Computed values

crystal; space group; system; theory; result
Sn2Si7C3; Cm; -; PET-OMat-S (machine-learned potential); bulk modulus 100 GPa
stannite CuZn₂InS₄; I4̄2m; (100) surface plane, 5.4 Å slab; HLE16; work function 6.91 eV